| Crystal | Symmetry | Case | Functional | Remark | Result |
|---|---|---|---|---|---|
| TiMo3Se8 | P-6m2 | neutral hydrogen in an interstitial position (H_i), supercell of 36 atoms | MGGAC | - | near-Fermi-level density of states (DOS, window half-width ≈ 0.4 eV) 0.197 states/eV per atom |
| TiPd2 | I4/mmm | cadmium on the titanium site (CdTi), site fraction 1/9 | hybrid DFT (HSE06) | - | near-Fermi-level density of states (DOS, window half-width ≈ 0.4 eV) 0.453 states/eV per atom |
| Pt9AlSn2 | P4/mmm | - | HISS | - | near-Fermi-level density of states (DOS, window half-width ≈ 0.4 eV) 0.300 states/eV per atom |
| LaRh6Se8 | R-3 | neutral Se vacancy (3-fold site), 30-atom cell | HSE12s | - | near-Fermi-level density of states (DOS, window half-width ≈ 0.4 eV) 0.297 states/eV per atom |
| Co3AgCu2 | Pm | - | r2SCAN+rVV10 | - | near-Fermi-level density of states (DOS, window half-width ≈ 0.4 eV) 0.659 states/eV per atom; spin polarization P close to the Fermi level -58.19 %; maximum spin magnetic moment on a single atom 1.988 μ_B |
| Ti2Ni3PdSi2Ge2 | C2 | - | MS-PBEl | - | near-Fermi-level density of states (DOS, window half-width ≈ 0.4 eV) 0.659 states/eV per atom |
| Ca3Cu3Ga6Sn2Si | C2 | - | DFT (PBEsol) | - | near-Fermi-level density of states (DOS, window half-width ≈ 0.4 eV) 0.232 states/eV per atom |
| PdTeI | P42/mmc | - | hybrid DFT (HSE06) | - | near-Fermi-level density of states (DOS, window half-width ≈ 0.4 eV) 0.263 states/eV per atom |
| Ta2WCN2 | P1 | neutral vacancy on the tungsten sublattice (VW), supercell of 36 atoms | r2SCAN+D3(BJ)-ATM+SOC | - | near-Fermi-level density of states (DOS, window half-width ≈ 0.4 eV) 0.217 states/eV per atom |
| L12 Fe3Ga | Pm-3m | W substituting for Fe, 1 in 24 | DFT (PBEsol) | - | near-Fermi-level density of states (DOS, window half-width ≈ 0.4 eV) 0.712 states/eV per atom; spin polarization P close to the Fermi level -22.35 %; M_tot per cell 49.66 μ_B; maximum spin magnetic moment on a single atom 2.417 μ_B |
| CaCu6O8 | Fm-3m | lithium on the copper site (LiCu), site fraction 1/24 | DFT (r2SCAN) | doubtful: a missing or small moment may come from starting with too little spin, or none | near-Fermi-level density of states (DOS, window half-width ≈ 0.4 eV) 0.428 states/eV per atom |
| ZrTi2SnSe8 | C2/m | - | HSE12s | - | near-Fermi-level density of states (DOS, window half-width ≈ 0.4 eV) 0.110 states/eV per atom |
| Mg5Zn | R32 | neutral vacancy on the magnesium sublattice (VMg) (next to 10 Mg and 2 Zn), supercell of 48 atoms | DFT (r2SCAN) | doubtful | near-Fermi-level density of states (DOS, window half-width ≈ 0.4 eV) 0.312 states/eV per atom |
| NbSi4C5 | I-4m2 | neutral vacancy on the carbon sublattice (VC) (site 2 of 3), supercell of 50 atoms | DFT (r2SCAN) | doubtful: the cells may differ in a second way, such as a distortion that only some of them made, so their differences needn't come from the stated change | near-Fermi-level density of states (DOS, window half-width ≈ 0.4 eV) 0.275 states/eV per atom |
| Ag12Ga3Sn | P4/mmm | - | BEEF-vdW | doubtful | near-Fermi-level density of states (DOS, window half-width ≈ 0.4 eV) 0.348 states/eV per atom |
| TaWMo4P6 | P1 | neutral vacancy on the molybdenum sublattice (VMo) (site 4 of 4), supercell of 36 atoms | DFT (r2SCAN) | - | near-Fermi-level density of states (DOS, window half-width ≈ 0.4 eV) 0.385 states/eV per atom |